Computed values

ZrIr2Si, (001) film, about 10 Å thick (on the ordered crystal's own axes), with Ru for the outermost Ir / PBEsol / electronic density of states near the Fermi level (within about 0.2 eV): 0.794 states/eV per atom
(001) orthorhombic Ba2 O3 Pd1 surface (No. 71), 19.8-Å-thick slab / LDA (VWN) / electronic density of states near the Fermi level (within about 0.2 eV): 0.162 states/eV per atom
HfZrN2 (Pmmn), (001) surface, 16.3 Å film / r2SCAN+D3(BJ) / electronic density of states near the Fermi level (within about 0.2 eV): 0.302 states/eV per atom
(10-10) trigonal Ni2 Si6 Ti1 surface (No. 164), 9.6-Å-thick slab / PBEsol / electronic density of states near the Fermi level (within about 0.2 eV): 0.407 states/eV per atom